{"formula": "GeCl4 adsorbed on OH-terminated amorphous HfO2 (6.7 OH nm⁻²)", "case": "coverage 0.84 per nm², reacted: split into GeCl3 (on O) and Cl (on Hf), 1 Ge-Cl bond opened", "xc": "HSE06-D3//r2SCAN+rVV10", "remark": "not checked against measurements; one small patch, and a learned potential made the glass; other products may be lower", "reactive chemisorption energy, gas-phase reference (negative = exothermic) [eV]": -1.55}
{"formula": "NiCp2 adsorbed on Si(100)-(2×1), with one H on each dimer atom", "case": "coverage 0.85 per nm², reacted: 2 of its C on 1 Si, inserted into a surface bond, and in the adsorbate 2 Ni-C bonds opened, and in the surface 1 Si-Si bond opened", "xc": "HSE06-D3//r2SCAN+rVV10", "remark": "not checked against measurements; other products may be lower", "reactive chemisorption energy, gas-phase reference (negative = exothermic) [eV]": -0.53}
{"formula": "GaMe3 adsorbed on bare Si0.5Ge0.5(100), with buckled dimers (p(2×2))", "case": "coverage 0.82 per nm², reacted: split into GaC2H6 (on Ge) and CH3 (on Si), 1 Ga-C bond opened", "xc": "rev-vdW-DF2//r2SCAN+rVV10", "remark": "the same calculation in r2SCAN+rVV10 missed its lab check; one random arrangement of the alloy", "reactive chemisorption energy, gas-phase reference (negative = exothermic) [eV]": -2.24}
{"formula": "atomic N adsorbed on amorphous SiO2 with 2.1 OSiMe3 and 2.1 OH per nm²", "case": "coverage 0.69 per nm², reacted: CH3N (with CH3 from the surface, on Si)", "xc": "r2SCAN+rVV10", "remark": "not checked against measurements; one small patch, and a learned potential made the glass; the surface is metastable, as it has a lower form; other products may be lower", "reactive chemisorption energy, gas-phase reference (negative = exothermic) [eV]": -3.25}
{"formula": "atomic N adsorbed on hydroxylated α-Al2O3(0001), with 15.3 bridging OH per nm²", "case": "coverage 0.73 per nm², reacted: NH (with H from the surface, on O)", "xc": "RPBE-D3//r2SCAN+rVV10", "remark": "not checked against measurements; other products may be lower", "reactive chemisorption energy, gas-phase reference (negative = exothermic) [eV]": -2.12}
{"formula": "AlMe2Cl adsorbed on bare θ-TaN(0001), ending in Ta", "case": "coverage 1.12 per nm², reacted: split into AlC2H4 (on Ta), 2 × H (on Ta) and Cl (on Ta), 1 Al-Cl and 2 C-H bonds opened", "xc": "r2SCAN+rVV10", "remark": "this method missed its lab check; counts from the monomer, though the vapour can be largely dimers; the surface is metastable, as it has a lower form; other products may be lower", "reactive chemisorption energy, gas-phase reference (negative = exothermic) [eV]": -5.57}
{"formula": "Sn(NMe2)4 adsorbed on bare Ge(100), with buckled dimers (p(2×2))", "case": "coverage 0.78 per nm², reacted: split into SnC6H18N3 (on Ge) and C2H6N (on Ge), 1 Sn-N bond opened", "xc": "HSE06-D3//r2SCAN+rVV10", "remark": "the same calculation in r2SCAN+rVV10 missed its lab check; other products may be lower", "reactive chemisorption energy, gas-phase reference (negative = exothermic) [eV]": -4.46}
{"formula": "hexafluorobutadiene adsorbed on bare Ti(0001)", "case": "coverage 0.84 per nm², reacted: split into 5 × F (on Ti) and C4F (on Ti), 5 C-F bonds opened", "xc": "rev-vdW-DF2", "remark": "the same calculation in r2SCAN+rVV10 missed its lab check; the program warned about an electronic state; other products may be lower", "reactive chemisorption energy, gas-phase reference (negative = exothermic) [eV]": -19.48}
{"formula": "MoOCl4/Co(0001), clean surface", "case": "coverage 1.19 per nm², reacted: split into MoOCl2 (on Co) and 2 × Cl (on Co), 2 Mo-Cl bonds opened", "xc": "vdW-DF2", "remark": "the same calculation in r2SCAN+rVV10 missed its lab check; other products may be lower", "reactive chemisorption energy, gas-phase reference (negative = exothermic) [eV]": -2.91}
{"formula": "ZnMe2 adsorbed on bare bixbyite In2O3(111)", "case": "coverage 0.56 per nm², reacted: split into ZnCH3 (on O) and CH3 (on O), 1 Zn-C bond opened", "xc": "rev-vdW-DF2//r2SCAN+rVV10", "remark": "not checked against measurements; electrons probably enter the slab's conduction band, so it's sensitive to the cell and method; other products may be lower", "reactive chemisorption energy, gas-phase reference (negative = exothermic) [eV]": -2.22}
{"formula": "ZnCl2 on clean β-Ga2O3(010)", "case": "coverage 0.73 per nm², reacted: split into ZnCl (on Ga and O) and Cl (on Ga), 1 Zn-Cl bond opened", "xc": "ωB97M-V//r2SCAN+rVV10", "remark": "not checked against measurements; the surface is metastable, as it has a lower form; other products may be lower", "reactive chemisorption energy, gas-phase reference (negative = exothermic) [eV]": -3.28}
{"formula": "XeF2/Ru(0001), clean surface", "case": "coverage 0.99 per nm², reacted: split into Xe (on Ru) and 2 × F (on Ru), 2 Xe-F bonds opened", "xc": "rev-vdW-DF2", "remark": "the same calculation in r2SCAN+rVV10 missed its lab check", "reactive chemisorption energy, gas-phase reference (negative = exothermic) [eV]": -4.85}
{"formula": "HCOOH on the clean rutile TiO2(110) surface", "case": "coverage 0.87 per nm², reacted: split into CHO2 (on Ti) and H (on O), 1 O-H bond opened", "xc": "rev-vdW-DF2//r2SCAN+rVV10", "remark": "depends on the slab's thickness; other products may be lower", "reactive chemisorption energy, gas-phase reference (negative = exothermic) [eV]": -1.89}
{"formula": "EtOH adsorbed on bare TiN(111), ending in Ti", "case": "coverage 1.08 per nm², reacted: split into C2H5O (on Ti) and H (on Ti), 1 O-H bond opened", "xc": "r2SCAN+rVV10", "remark": "this method missed its lab check; the slab's magnetism is unchecked; the slab's magnetism is probably much exaggerated; other products may be lower", "reactive chemisorption energy, gas-phase reference (negative = exothermic) [eV]": -4.39}
{"formula": "HCl/Mo(110), clean surface", "case": "coverage 0.89 per nm², reacted: split into Cl (on Mo) and H (on Mo), 1 Cl-H bond opened", "xc": "rev-vdW-DF2", "remark": "the same calculation in r2SCAN+rVV10 missed its lab check; other products may be lower", "reactive chemisorption energy, gas-phase reference (negative = exothermic) [eV]": -2.85}
{"formula": "WF6/W(110), clean surface", "case": "coverage 0.88 per nm², reacted: split into WF5 (on W) and F (on W), 1 W-F bond opened", "xc": "vdW-DF2", "remark": "the same calculation in r2SCAN+rVV10 missed its lab check; other products may be lower", "reactive chemisorption energy, gas-phase reference (negative = exothermic) [eV]": -2.54}
{"formula": "HF on the hydroxylated (001) facet of monoclinic-phase ZrO2 bearing 7.5 bridging OH nm⁻²", "case": "coverage 0.93 per nm², reacted: split into F (on Zr) and H (on O), 1 F-H bond opened", "xc": "HSE06-D3//r2SCAN+rVV10", "remark": "not checked against measurements; other products may be lower", "reactive chemisorption energy, gas-phase reference (negative = exothermic) [eV]": -1.45}
{"formula": "β-Si3N4(0001) surface bearing 6.0 NH2 and 6.0 NH per nm², with adsorbed MoF6", "case": "coverage 0.67 per nm², reacted: split into MoNH2F5 (with NH2 from the surface, unbound) and F (on Si), 1 Mo-F bond opened", "xc": "HSE06-D3//r2SCAN+rVV10", "remark": "not checked against measurements; other products may be lower", "reactive chemisorption energy, gas-phase reference (negative = exothermic) [eV]": -1.57}
{"formula": "AlHMe2 adsorbed on bare NiSi(010), in the setting Pnma, whose b is the shortest axis", "case": "coverage 0.89 per nm², reacted: split into AlCH4 (on Ni and Si) and CH3 (on Si), 1 Al-C bond opened", "xc": "rev-vdW-DF2", "remark": "not checked against measurements; the thin slab distorts; counts from the monomer, though the vapour can be largely dimers; the surface is metastable, as it has a lower form; other products may be lower", "reactive chemisorption energy, gas-phase reference (negative = exothermic) [eV]": -2.80}
{"formula": "H2O2 on Ir(111) bearing a (2×2) quarter layer of O at fcc sites", "case": "coverage 0.98 per nm², reacted: split into 2 × OH (on Ir), 1 O-O bond opened", "xc": "vdW-DF2", "remark": "not checked against measurements; other products may be lower", "reactive chemisorption energy, gas-phase reference (negative = exothermic) [eV]": -2.80}
{"formula": "SiCl4 on fluorinated wurtzite ZnO(0001) (5.6 bridging F/nm²)", "case": "coverage 0.92 per nm², reacted: split into SiCl3 (on F) and Cl (on Zn), 1 Si-Cl bond opened", "xc": "RPBE-D3//r2SCAN+rVV10", "remark": "not checked against measurements; the slab has an unscreened polarization field; other products may be lower", "reactive chemisorption energy, gas-phase reference (negative = exothermic) [eV]": -1.61}
{"formula": "HCl adsorbed on Pt(111), with a quarter layer of O in fcc hollows (2×2)", "case": "coverage 0.94 per nm², reacted: split into Cl (on Pt) and H (on O), 1 Cl-H bond opened", "xc": "RPBE", "remark": "not checked against measurements; other products may be lower", "reactive chemisorption energy, gas-phase reference (negative = exothermic) [eV]": -0.34}
{"formula": "AlCl3 on OH/H-terminated GaN(10-10), one OH per top Ga and one H per top N", "case": "coverage 1.01 per nm², reacted: split into AlOHCl2 (with OH from the surface, on O) and Cl (on Ga), 1 Al-Cl bond opened", "xc": "HSE06-D3//r2SCAN+rVV10", "remark": "not checked against measurements; counts from the monomer, though the vapour can be largely dimers; other products may be lower", "reactive chemisorption energy, gas-phase reference (negative = exothermic) [eV]": -2.73}